When Ge at the symmetric Σ17 [001] tilt grain boundary with (530) boundary plane in bcc Mo (substituting for Mo 0.5 Å from the boundary plane, one solute atom per 0.87 nm²) is calculated with DFT (r2SCAN) (remark: this method missed its lab check), the energy change on moving the solute from a substitutional site in bulk Mo to the segregation site is -0.67 eV.